Calculated properties

When the (100) surface of TaFe2Pt in I-4m2 (7.4 Å film) is calculated with HSE06, the net moment is 1.3 μB/atom.
We ran rev-vdW-DF2 on MnS2 in P63mc and found that its net moment is 0.9 μB/atom.
When the (0001) rhombohedral NiGeO₃ surface in R-3 (film 4.5 angstroms in thickness) is calculated with r2SCAN, the net moment is 0.4 μB/atom.
We ran PBEsol on the (101) tetragonal intermetallic Fe₂Ni₃Cu surface in P4/mmm (film 12.1 angstroms in thickness) and found that its net moment is 1.2 μB/atom.
We ran TASK on the (101) surface of Li4IrO4 in I4/m (9.8 Å film) (remark: not the ground state) and found that its net moment is 0.3 μB/atom.
We ran vdW-DF2 on the (100) tetragonal intermetallic RhCo₂Ni surface in I4/mmm (film 3.6 angstroms in thickness) and found that its net moment is 1.4 μB/atom.
When the (101) tetragonal intermetallic Ti₄Fe₅Ga surface in P4/mmm (film 11.4 angstroms in thickness) is calculated with PBEsol, the net moment is 0.2 μB/atom.
When the (100) tetragonal IrCs₂FCl₅ surface in I4mm (film 7.1 angstroms in thickness) is calculated with HSE06, the net moment is 0.1 μB/atom.
We ran r2SCAN-L on trigonal YFe₂O₆ (yttrium iron oxide) in P-31m and found that its net moment is 0.6 μB/atom.
We ran HSE12 on the (001) surface of cubic LaFeF₆ (lanthanum iron fluoride) in Fm-3m (film 4.3 angstroms in thickness) and found that its net moment is 0.6 μB/atom.
When Co2Ag3Al3 in Cm is calculated with PBEsol, the net moment is 0.1 μB/atom.
When the (010) surface of monoclinic Ta₂VO₆ (tantalum vanadium oxide) in C2/m (film 3.7 angstroms in thickness) is calculated with PBEsol, the net moment is 0.3 μB/atom.